When LiTlTiF6 (space group P312, trigonal) (+3% isotropic strain within the (0001) plane) is calculated with DD-r2SCANH, the calculated band gap is 7.4 eV.

We ran DFT-LDA on Li2PtF6 (space group Fm-3m, cubic) and found that its mean electron effective mass is 1.15 m_e.